DFT results

trigonal MgCdZn2Te4 (P3m1) | DFT (PBEsol) | ΔHf: -0.48 eV atom⁻¹